Calculated properties

- unsupported 5-cation-layer (111) slab cleaved from ferroelectric o-ZrO2 (Pca21), polar axis c, with 1 × (O²⁻ added on the positive face and O²⁻ taken off on the negative face) per 46 Å² cell: r²SCAN+rVV10 (remark: not checked against measurements; the k-mesh can miss a band edge) electron affinity from the bulk CBM at the positive polar surface 1.93 eV, bulk-based EA of the negatively polarized surface 1.74 eV
- a free-standing (001) film of 6 cation layers cut from antipolar orthorhombic (Pbca) HfO2, indexed on a 10.0 × 5.2 × 5.0 Å cell, at -1.5% biaxial strain, bare: one-shot HSE06 on r²SCAN+rVV10 orbitals and geometries (remark: not checked against measurements; the k-mesh can miss a band edge) E_vac − E_CBM(bulk) averaged over both faces 2.32 eV
- unsupported 6-cation-layer (001) slab cleaved from ferroelectric o-Hf0.5Zr0.5O2 (Pca21), polar axis along c, alternating Hf and Zr planes, 1 OH⁻ adsorbed on the positive surface and 1 H⁺ on the negative surface per 26 Å² cell: one-shot HSE06 on r²SCAN+rVV10 orbitals and geometries (remark: not checked against measurements; sensitive to the arrangement of H; the k-mesh can miss a band edge) electron affinity from the bulk CBM at the positive polar surface 1.77 eV, bulk-based EA of the negatively polarized surface 1.63 eV